Simulation summary

Q: What does DFT (LDA) give for Li2AlGaO4 [C2221] (remark: doubtful: it includes the strain energy of another functional's geometry)?
A: The ΔE_mix vs. P41212 LiAlO₂ and P41212 LiGaO₂ is 3.819 meV/atom.